crystal; space group; system; method; remark; result
β-Si3N4 (0001) facet functionalized with NH2 at 6.0/nm² and NH at 6.0/nm²; -; "O atom (in CO; bonded to C; accepting an H bond from N) of reacted CO (turned into CH2NO (with NH2 from the slab, on Si)), 0.67 nm⁻² coverage"; r2SCAN on r2SCAN+rVV10 geometries; other products may be lower; Bader charge of O (ground state) -1.22 e
bare Ir(111); -; Br atom (bonded to 3 Ir of the surface) of reacted HBr (split into Br (on Ir) and H (on Ir)), coverage 0.98 per nm²; PBEsol ΔSCF on r2SCAN+rVV10 geometries; other products may be lower; core-level Br 3d5/2 binding energy (from the Fermi level, calibrated to one measured line) 69.37 eV
free pair of neutral chlorine and platinum atoms; -; lowest state found, referenced to the free atoms; scalar-relativistic Hartree-Fock; "not checked against measurements; lacks spin-orbit coupling, which matters here"; "interaction energy (1.6 Å apart) 6.890 eV; interaction energy (1.8 Å apart) 1.084 eV; interaction energy (2 Å apart) -1.138 eV"
saddle point for O migration into the Cu(111) surface; -; 2.0 × 10¹⁴ O atoms/cm², between the preferred adsorption site and the preferred site up to 2.15 Å below the surface; rev-vdW-DF2; -; "vibrational frequency of O in the fixed host (lower of two modes across the path) 569 cm⁻¹; vibrational frequency of O in the fixed host (higher of two modes across the path) 571 cm⁻¹"
amorphous oxide with a metal composition of In:Ga:Zn = 3:1:2; -; "O atom (bonded to 2 In and 2 Zn; 3.21 Å from the defect) at an O vacancy holding one H (charge +1; as H on metal; the missing O was bonded to 3 In; nearest metals In at 2.1 Å, In at 2.2 Å, In at 2.6 Å, Zn at 3.3 Å and Zn at 3.5 Å)"; HSE06 on r2SCAN geometries; "such values missed their lab check; a learned potential made the glass"; quadrupole coupling C_Q of ¹⁷O 4.00 MHz
α-quartz silica; P3221; Sn_Si center, charge -1, spin 1/2, about C1 symmetry, nucleus: O with 1 Si at 1.59 Å and 1 Sn at 2.03 Å, 2.03 Å from the atom with the most spin; HSE06; a lower, rearranged state exists; "isotropic ¹⁷O hyperfine coupling a -123 MHz; axial ¹⁷O hyperfine coupling b (A∥ = a + 2b) -28.6 MHz; quadrupole coupling eQVzz/h of ¹⁷O 3.59 MHz; field-gradient asymmetry η 0.82; net spin on the atom (in its Voronoi cell) 0.177 electrons; net s spin on the atom (in its PAW sphere) 0.015 electrons"
reaction Co(acac)* → Co(CH3C(O)CHC(CH2)O)* + H* on Si-terminated CoSi2(111); -; acac: acetylacetonate; optB88-vdW//rev-vdW-DF2; this method puts whole depositions too far uphill; reaction energy (each species adsorbed separately) -0.14 eV
first transition state in the aqueous cleavage of the Si-Cl bond of Si(OSiH3)3-Cl (a cluster model of SiO2 with leftover Cl) by HF2⁻; -; "3 further explicit waters, etchant at 1 mol/L, associative path; at this point: Si-F forms"; ωB97M-V/SMD//B3LYP-D4; -; "Si-Cl Wiberg bond order (bond to the leaving group) 0.74; intrinsic atomic orbital charge on the central Si 1.77 e; intrinsic atomic orbital charge on the leaving Cl -0.43 e; Si-F Wiberg bond order (forming bond) 0.14"
InGaZnO4 in the amorphous phase; -; O atom (neighbours Ga at 1.88 Å (which has 4 O), Ga at 1.95 Å (5 O), Zn at 2.03 Å (4 O), In at 2.14 Å (5 O)), pristine structure from quench run 8, 1 eV line broadening, absolute energy scale set by the measured peak of ZnO; r2SCAN with half a core hole; "such values missed their lab check; a learned potential made the glass"; "onset of the O K-edge absorption (where the cross-section reaches 0.25 Mb) 533.04 eV; centroid of the O K-edge absorption (over 528 to 548 eV) 539.25 eV; peak energy of the O K-edge absorption (the only peak) 538.3 eV"
interstitial O in the subsurface of Si-terminated IrSi(011); -; axes b < a < c, 1.3 O atoms/nm², most stable site up to 2.15 Å deep; rev-vdW-DF2; -; "vibrational frequency of O in the fixed host (lowest of three modes) 271 cm⁻¹; vibrational frequency of O in the fixed host (middle of three modes) 608 cm⁻¹; vibrational frequency of O in the fixed host (highest of three modes) 710 cm⁻¹"
the Al vacancy on Al-terminated θ-CuAl2(110); -; top atoms shifted to the lowest form found in the cut's own cell; RPBE; "the same calculation in r2SCAN missed its lab check on pure metals' adatoms; the path runs obliquely to this direction"; "migration barrier (along [1-11]) 0.57 eV; activation energy of diffusion, formation plus migration (along [1-11], stoichiometric crystal at 300 °C) 0.93 eV; migration barrier (across [1-11]) 0.57 eV; activation energy of diffusion, formation plus migration (across [1-11], stoichiometric crystal at 300 °C) 0.93 eV"
diamond (carbon); -; F_C center, total magnetic moment 2 μB for q = -1 and 1 μB for q = -2; HISS; such values missed their lab check; "vertical emission energy if radiative (electron capture at charge -1) 0.25 eV; vertical photoionization energy (electron release from charge -2) 0.56 eV; vertical emission energy if radiative (hole capture at charge -2) 5.46 eV; vertical photoionization energy (hole release from charge -1) 5.77 eV"